{"formula": "clean (0001) facet of Ru", "case": "reaction [C4H7O]* + Ru(tmm)(CO)3 → [C4H7O]Ru(tmm)(CO)2* + CO (Ru(tmm)(CO)3 = tricarbonyl(trimethylenemethane)ruthenium) at a full inhibitor layer of butanal (bound by butanal → C4H7O* + ½ H2; 3.8 per nm²), less one molecule per cell,, supercell area of 1.57 nm²", "xc": "r²SCAN+rVV10", "remark": "not checked against measurements; the separated products may be too high", "net reaction energy with reactants and products at infinite separation [eV]": -0.32}